When ScMgTiB<sub>6</sub> (P6mm) is calculated with r²SCAN with the coupling to phonons, the γ (r2SCAN) is 5.07 mJ/(mol K²).

We ran r2SCAN on the (120) surface of Cu<sub>4</sub>AlS<sub>5</sub> (I-4) and found that its work function is 5.92 eV.

When the (110) surface of ZnInAlGeSb<sub>4</sub> (I-4) is calculated with r2SCAN, the E<sub>surf</sub> is 0.55 J/m^2.

We ran r2SCAN on AuAlGeSe4 (I-4) and found that its formation energy is -0.48 eV per atom.

We ran HSE06 with spin-orbit coupling on TiNb<sub>2</sub>C<sub>3</sub> (P-3m1) and found that its HSE06+SOC band gap is 0.00 eV.

When the (101) surface of LiLuO<sub>2</sub> (I4<sub>1</sub>/amd) is calculated with r2SCAN, the E<sub>surf</sub> is 1.01 J/m^2.

When dibismuth tetroxide (BiO<sub>2</sub>) (C2/c) is calculated with r²SCAN's bands fitted to HSE06's (with spin-orbit coupling), the band gap used in the calculation (HSE06 with spin-orbit coupling) is 2.33 eV.

We ran r2SCAN on KNa<sub>5</sub>(O<sub>2</sub>)<sub>3</sub> (Amm2) and found that its atomic volume is 13.1 Å³ per atom.